DFT results

Cu2CoFe3(PO4)6 (P1) by r2SCAN+U → density of states at the Fermi energy 0.21 per eV per atom